r²SCAN run on In3Zn4MgCa2 (space group P-4m2, tetragonal) finished: bare Drude plasma energy = 5.69 eV, unscreened plasma energy (minimum over polarisation directions) = 5.39 eV, lowest plasmon energy ħω_pl = 11.49 eV, fraction of incident sunlight absorbed by an opaque specimen = 35 %, visible light transmittance of a 10 nm film = 22 %, spectral extent of optical hyperbolicity = 0.00 eV
r²SCAN+rVV10 run on BiSr3P (space group P21/c, monoclinic) finished: electric field gradient Vzz at Bi = -8.54 ×10²¹ V/m², asymmetry parameter of the electric field gradient at Bi = 0.87, size of the Bi NMR quadrupolar coupling CQ = 87.1 MHz, maximum bismuth nuclear quadrupole resonance (NQR) frequency = 13.6 MHz, electric field gradient Vzz at P = 2.28 ×10²¹ V/m², asymmetry parameter of the electric field gradient at P = 0.91
r²SCAN run on BaLuF5 (space group C2/c) finished: size of the Lu NMR quadrupolar coupling CQ = 981 MHz, maximum lutetium nuclear quadrupole resonance (NQR) frequency = 197 MHz
r²SCAN run on AgGa2Al (space group R3m) finished: bare Drude plasma energy = 9.06 eV, unscreened plasma energy (minimum over polarisation directions) = 8.03 eV, lowest plasmon energy ħω_pl = 13.10 eV, −ε1/ε2 at 633 nm = 1.5, fraction of incident sunlight absorbed by an opaque specimen = 15 %, visible light transmittance of a 10 nm film = 11 %
r²SCAN run on Rh5MgCa2B2 (space group P4/mbm, tetragonal) finished: worst-axis resistivity scaling figure of merit ρ0 × λ = 34.1 ×10⁻¹⁶ Ω m²
r²SCAN run on SrBr2·2H2O (space group C2/c, monoclinic) finished: energy spacing of the two uppermost valence bands = 0.00 eV
r²SCAN run on Ca2Ir3PtGa4 (space group P-4m2), 193Ir Mössbauer spectrum finished: average Mössbauer isomer shift (IS) referenced to iridium metal = 0.64 mm/s
r²SCAN run on SnCuY (space group Pnma, orthorhombic), 119Sn Mössbauer effect finished: Sn Mössbauer shift δ (w.r.t. CaSnO3 or SnO2) = 1.63 mm/s, Sn quadrupole splitting = -0.50 mm/s, electric field gradient Vzz at Sn = 6.00 ×10²¹ V/m², asymmetry parameter of the electric field gradient at Sn = 0.26
r²SCAN+rVV10 run on YH2Br (space group R-3m) finished: energy spacing of the two uppermost valence bands = 1.63 eV
r²SCAN+rVV10 shifted to the HSE06 gap run on Au2CsPS4 (space group I222, orthorhombic) finished: n(0) = 2.29, high-frequency dielectric constant ε∞ = 5.27, refractive index at 589 nm = 2.42, double refraction at long wavelengths = 0.170, birefringence value (Δn) at λ = 589 nm = 0.182, Abbe number Vd = 13
r²SCAN run on La2Cu15Zn2 (space group R-3m) finished: average atomic basin volume of lanthanum from Bader analysis = 20.5 Å³, average atomic basin volume of copper from Bader analysis = 13.5 Å³, average atomic basin volume of zinc from Bader analysis = 13.3 Å³
r²SCAN run on NpCe2Ca3N6 (space group C2/m, monoclinic) finished: magnetization M = 0.25 μB per atom
r²SCAN run on CrAgO3F (space group C2/m, monoclinic) finished: hole DOS mass mdh = 6.7 m0, effective DOS Nv (T = 300 K) = 4.3e+20 per cm³, energy spacing of the two uppermost valence bands = 0.34 eV
r²SCAN+rVV10 run on Tb4OsCl4 (space group C2/c) finished: average atomic basin volume of terbium from Bader analysis = 18.6 Å³, average atomic basin volume of osmium from Bader analysis = 33.3 Å³, average atomic basin volume of chlorine from Bader analysis = 29.4 Å³
r²SCAN+rVV10 run on InHgSeI (space group P3m1, trigonal) finished: calculated direct band gap = 0.98 eV, calculated band-gap energy (incl. SOC) = 0.86 eV
r²SCAN run on PtNi6Fe (space group P4/mmm, tetragonal) finished: shortest Ni–Ni distance = 2.47 angstrom, minimum Fe–Ni interatomic distance = 2.48 angstrom, minimum Ni–Pt interatomic distance = 2.54 angstrom